Simulation summary

When a (010) slab of Sn5GeSe6 (space group C2/m, #12) (12.5 Å slab) is calculated with BEEF-vdW (remark: doubtful: it includes the strain energy of another functional's geometry), the surface energy σ is 0.2 J m⁻².
We ran r2SCAN+SOC on the (100) surface of K2LaReN4 (space group I-4) (9.1 Å film) (remark: doubtful: it includes the strain energy of another functional's geometry) and found that its surface energy σ is 0.5 J m⁻².
When a (11-20) slab of dimolybdenum carbide (space group R-3m, #166) (10.4 Å slab) is calculated with WC (remark: doubtful: it includes the strain energy of another functional's geometry), the surface energy σ is 3.5 J m⁻².
When a (010) slab of HfNb2MoC4 (space group C2/m, #12) (4.7 Å slab) is calculated with MACE-MPA-0 (machine-learned potential), the surface energy σ is 2.7 J m⁻².
We ran HSE06 on a (10-10) slab of potassium hexafluorouranate(IV) (space group P-62m, #189) (5.7 Å slab) (remark: doubtful: it includes the strain energy of another functional's geometry) and found that its surface energy σ is 0.3 J m⁻².
When the (110) surface of HfTa3WC5 (space group I4mm) (6.7 Å film) is calculated with PBEsol, the surface energy σ is 1.7 J m⁻².
When a (001) slab of YNi2Zn (space group Pmma, #51) (13.0 Å slab) is calculated with r2SCAN, the surface energy σ is 1.0 J m⁻².
When a (010) slab of Ba2SrPd (space group Immm, #71) (9.1 Å slab) is calculated with r2SCAN+SOC (remark: doubtful: it includes the strain energy of another functional's geometry), the surface energy σ is 0.4 J m⁻².
We ran HSE06 on a (110) slab of AgAuSn (space group F-43m, #216) (9.0 Å slab) (remark: doubtful: it includes the strain energy of another functional's geometry) and found that its surface energy σ is 0.7 J m⁻².
We ran vdW-DF3-opt2 on a (110) slab of ZrW4Mo5 (space group P4/mmm, #123) (4.5 Å slab) (remark: doubtful: it includes the strain energy of another functional's geometry) and found that its surface energy σ is 3.0 J m⁻².
When a (110) slab of BaSr2In3 (space group P4/mmm, #123) (8.6 Å slab) is calculated with r2SCAN+SOC, the surface energy σ is 0.6 J m⁻².
We ran r2SCAN on a (11-20) slab of VCoSi (space group R-3m, #166) (5.6 Å slab) and found that its surface energy σ is 2.0 J m⁻².